Computed values

formula  symmetry  case  functional  remark  frequency of the lowest Γ-point optical mode (negative values denote imaginary frequencies) [cm⁻¹]
K4PCl  P-6m2  -  PET-MAD-S 1.6 (machine-learned potential)  -  49.83
Al3As2Sb  P3m1  under biaxial strain of -3% in the (11-20) plane  GGA-PBE  -  47.28
TiRhAl2  I4/mmm  -  SevenNet-0 (machine-learned potential)  doubtful  -91.98
ordered HgSe0.5Te0.5  R3m  -  MACE-MPA-0 (machine-learned potential)  -  24.03